{"compound": "tetragonal BaCa3Te4", "space_group": "#123", "method": "CAM-B3LYP+SOC", "stiffness matrix element C33 [GPa]": 79.74, "stiffness matrix element C44 [GPa]": 18.35, "isotropic Poisson ratio (VRH)": 0.236, "polycrystalline longitudinal sound velocity [km s⁻¹]": 3.885, "transverse elastic wave velocity in the polycrystal [km s⁻¹]": 2.283, "elastic Debye temperature θD [K]": 227.6}